Computed values

Q: What does r2SCAN give for Ag$_{2}$AlO$_{4}$ in I4$_{1}$/a, No. 88?
A: The theoretical density is 6.524 g/cm³, the average nearest-neighbor distance is 1.919 Å, the a is 5.447 Å, the unit-cell edge length c is 10.52 Å and the mean bond length between the Al site and its 8 nearest neighbours is 2.262 Å.